{"compound": "YWN2", "space_group": "Pnma", "method": "DFT-PBEsol", "shear modulus (Hill average) [GPa]": 164.3, "Young's modulus (Hill average) [GPa]": 405.7, "Poisson's ratio (Hill average)": 0.235, "longitudinal speed of sound in a polycrystal [km/s]": 6.665, "transverse speed of sound in a polycrystal [km/s]": 3.924, "elastic Debye temperature [K]": 570.3}
{"compound": "TaNi7", "space_group": "P-6m2", "system": "Cu_Ni defect (site 1 of 3), substituted fraction x = 1/21", "method": "DFT-PBEsol", "density of states within about 0.4 eV of the Fermi level [states/eV per atom]": 1.292}
{"compound": "Ag2TaPO6", "space_group": "C2/m", "method": "DFT-PBEsol", "mean electron effective mass [m_e]": 0.56}
{"compound": "Ta8V", "space_group": "I4/mmm", "method": "PET-OMat-S (machine-learned potential)", "shear modulus (Hill average) [GPa]": 35.55, "Young's modulus (Hill average) [GPa]": 100.3, "elastic constant C11 [GPa]": 233.6, "elastic constant C12 [GPa]": 162.8, "elastic constant C13 [GPa]": 162.0, "elastic constant C33 [GPa]": 234.9}
{"compound": "Ge2SeTe", "space_group": "Pmc21", "system": "2D sheet, thickness 1 layer", "method": "hybrid DFT (HSE06)", "computed smallest direct gap [eV]": 1.266}
{"compound": "MnAg7AuCu2", "space_group": "Cm", "method": "MACE-MPA-0 (machine-learned potential)", "bulk modulus [GPa]": 93}
{"compound": "La2InGa", "space_group": "P4/mmm", "method": "PET-OMat-S (machine-learned potential)", "formation energy [eV/atom]": -0.54}
{"compound": "CuPtSb(0 0 1) surface", "space_group": "Cmce", "system": "6.4-Å-thick slab", "method": "hybrid DFT (HSE06)", "computed band gap [eV]": 0.00}
{"compound": "ScInS3", "space_group": "P21/m", "system": "2D sheet, thickness 1 layer", "method": "DFT (LDA)", "ionization energy [eV]": 6.46}
{"compound": "Pd2CuIn", "space_group": "I4/mmm", "method": "PET-OMat-S (machine-learned potential)", "shear modulus (Hill average) [GPa]": 46.27, "Young's modulus (Hill average) [GPa]": 124.6, "elastic constant C11 [GPa]": 180.6, "elastic constant C12 [GPa]": 102.6, "elastic constant C13 [GPa]": 120.2, "elastic constant C33 [GPa]": 171.5}
{"compound": "AgCu3", "space_group": "C2/m", "system": "Pd substituting for Cu (next to 4 Ag and 8 Cu), 8.33% Pd", "method": "DFT-PBEsol", "density of states within about 0.4 eV of the Fermi level [states/eV per atom]": 0.293}
{"compound": "LaIn2BiSe4", "space_group": "P2/m", "system": "S_Se defect (next to 2 Bi, 3 In and 1 La), substituted fraction x = 1/16", "method": "DFT (r2SCAN)", "substitution energy [eV]": -0.09}